Calculated properties

According to r²SCAN on HSE06 geometries, a cadmium-on-silicon substitution in 4H-silicon carbide (4H polytype, charge 0, spin 1, on the hexagonal site of Si, about Cs symmetry, nucleus: C with 4 Si at 1.88 to 1.89 Å, 2.89 Å from the atom with the most spin) (remark: in a test radical the isotropic part was over 25% off the all-electron value) has an isotropic ¹³C hyperfine coupling a of 8.06 MHz and an axial ¹³C hyperfine coupling b (A∥ = a + 2b) of 2.78 MHz.
According to PBEsol on HSE06 geometries, a beryllium substitutional adjacent to a boron substitutional in cubic carbon (C) [Fd-3m] (charge 0, spin 1/2, about Cs symmetry, nucleus: C with 3 C at 1.49 to 1.54 Å and 1 Be at 1.60 Å, 2.76 Å from the atom with the most spin, mean of 2 alike) (remark: probably depends on the cell's size) has an isotropic ¹³C hyperfine coupling a of 5.19 MHz, an axial ¹³C hyperfine coupling b (A∥ = a + 2b) of 5.95 MHz and a net spin on the atom (in its Voronoi cell) of 0.044 electrons.